polar orthorhombic (Pca21) Hf0.5Zr0.5O2 with Ca on 3.12% of the cation sites and compensating vacancies on 1.56% of the O sites, (001) film at 0% biaxial strain, one quasi-random Zr16Hf15CaO63 cell, single domain, axis 1 the long one and 3 along the polarization as counted from fluorite / LDA (remark: not checked against measurements) / effective piezoelectric coefficient d33,f of a clamped film along the film normal -3.86 pm/V